PaZn3 [No. 194] by DFT (r2SCAN) => V/N 18 A^3/atom